r2SCAN run on Hf2Cu2Ga3 [Cmcm], (001) surface finished: surface energy = 1.63 J m⁻²
r2SCAN+rVV10 run on MgAlTe2I [#122], (107) face finished: surface energy = 0.45 J m⁻²
r2SCAN+rVV10 run on Sr2CaO3 [#164], (01-14) face finished: surface energy = 0.78 J m⁻²
r2SCAN run on Li8HfO6 [#185], (0001) face finished: surface energy = 0.63 J m⁻²
r2SCAN run on PtZn3 [#223], (210) face finished: surface energy = 1.26 J m⁻²
r2SCAN run on BAsO3 [#161], (0001) face (remark: may be polar) finished: surface energy = 0.32 J m⁻²
r2SCAN+rVV10 run on Pr3RhTe4 [#122], (101) face finished: surface energy = 0.88 J m⁻²
r2SCAN run on CaLa2ZrO6 [#14], (100) face finished: surface energy = 1.21 J m⁻²
r2SCAN+rVV10 run on (C3AsN3F8)3(C3AsN3IF7) [P1], (001) surface finished: surface energy = 0.06 J m⁻²
r2SCAN run on YAgHfSe4 [#91], (103) face finished: surface energy = 0.60 J m⁻²
r2SCAN run on YPt2Sn [#194], (11-20) face finished: surface energy = 1.34 J m⁻²
r2SCAN run on LaTi6N9 [#162], (0001) face (remark: may be polar) finished: surface energy = 2.07 J m⁻²